Computed values

Calculations on the phosphorus-manganese pair (P_N–Mn_Ga) in gallium nitride (GaN) (charge 0, spin 2, about C3v symmetry, nucleus: Ga with 4 N at 1.94 to 2.01 Å, 4.65 Å from the atom with the most spin) with HSE06 (remark: the isotropic part lacks core polarization) yield a ⁶⁹Ga principal hyperfine coupling constant (smallest in magnitude) of 3.95 MHz, a middle principal value of A(⁶⁹Ga) by magnitude of 3.95 MHz and a gallium-69 hyperfine parameter along the principal axis of strongest coupling of 4.86 MHz.
Calculations on substitutional titanium on the gallium site in gallium arsenide (GaAs) (charge 0, spin 1/2, about D2d symmetry, nucleus: Ga with 4 As at 2.45 to 2.46 Å, 4.04 Å from the atom with the most spin, mean of 8 alike) with HSE06 (remark: the isotropic part lacks core polarization) yield a ⁶⁹Ga principal hyperfine coupling constant (smallest in magnitude) of 47.9 MHz, a middle principal value of A(⁶⁹Ga) by magnitude of 48.1 MHz and a gallium-69 hyperfine parameter along the principal axis of strongest coupling of 53.3 MHz.